α-cristobalite SiO2(101) with 4.9 NH2 per nm², reaction NH2* + BuSH → SBu* + NH3 (BuSH = butanethiol), 1.63 nm² cell, gas at 10 Pa by transition-state theory on HSE06-D3(BJ)//r2SCAN+rVV10 (remark: r2SCAN+rVV10 missed its lab check on sticking probabilities; a higher saddle may lie on the way; the slab has a lower form; the surface is metastable, as it has a lower form) → Arrhenius activation energy of the reaction from the adsorbed state at 250 °C 1.01 eV, log10(k/s⁻¹) from the adsorbed state at 250 °C 1.0, log10 of the rate constant of the reverse reaction in s⁻¹ at 250 °C 10.8, log10 of the reactive uptake coefficient at 250 °C -10.2